Simulation summary

one-shot HSE06 on r²SCAN+rVV10 orbitals and geometries gives a free-standing (100) film of 8 cation layers cut from anatase (I41/amd) TiO2 (in-plane lattice relaxed, with areas as cut, bare) (remark: not checked against measurements; these methods wrongly put other TiO2 phases below rutile) a formation energy from the bulk rutile polymorph (P42/mnm) of 96.6 meV per cation and a relative energy of the corresponding bulk phase (bulk rutile, P42/mnm, taken as zero) of -90.5 meV per cation.